Simulation summary

Compound & Space group & System & Functional & Computed widest gap near the Fermi level [eV] & Computed gap between filled and empty levels [eV] & Net spin moment of the cell [μB] & Largest spin moment on one atom [μB] \\
\hline
Mg2ZnO3 & P-3m1 & N substituting for O (next to 1 Mg and 4 Zn), 16.7% N & HSEsol & 2.295 & 0.000 & 0.999 & 0.560 \\